Simulation summary

Formula; Case; Functional; Remark; Free-surface segregation energy from a substitutional site in bulk W (negative if bound) (solute at its most stable site on either fracture surface) [eV]
Mg at the Σ5 (210)[001] symmetric tilt grain boundary in bcc W; one solute atom per 0.90 nm²; DFT-r2SCAN; not checked against measurements; -2.94